ordered Hg0.125Mg0.875Te (space group Pm) by r2SCAN+D4 (remark: doubtful: it includes the strain energy of another functional's geometry) → formation energy -0.94 eV per atom
Hf4S5Se2Te (space group Cm) by PBEsol → formation energy -1.42 eV per atom
Hf4Sn2CN (space group P-3m1) by WC → formation energy -1.07 eV per atom
Sr2Hf2SiCl5 (space group Immm) by vdW-DF2 → formation energy -1.82 eV per atom
PbGeO4 (space group Cmmm) by SevenNet-l3i5+D3(BJ) (machine-learned potential) → formation energy -1.21 eV per atom
PdPt3Si4 (space group I4mm) by PBE → formation energy -0.58 eV per atom
TaSbF (space group P3m1) by rev-vdW-DF2 → formation energy -0.82 eV per atom
SnMo3Se2Te6 (space group Imm2) by vdW-DF-cx (remark: doubtful: it includes the strain energy of another functional's geometry) → formation energy -0.19 eV per atom
Pb3P2As4Cl4 (space group P3m1) by rev-vdW-DF2 → formation energy -0.16 eV per atom
ordered Ti0.5Zr0.5O2 (space group P-4m2) by r²SCAN (remark: doubtful: it includes the strain energy of another functional's geometry) → formation energy -3.41 eV per atom [lab value: ZrTiO4 (Pbcn): formation enthalpy -2024.1 kJ/mol (298 K)]
La2Ag2Zr3O10 (space group I4/mmm) by MACE-MPA-0+D3(BJ) (machine-learned potential) → formation energy -2.88 eV per atom
CuInSn2 (space group P-3m1) by WC → formation energy 0.04 eV per atom